Hf4MgGaN2 (P-6m2); PBEsol; volume: 16.0 Å³ per atom
Be8CoIrAl2 (P-4m2); r2SCAN; volume: 9.1 Å³ per atom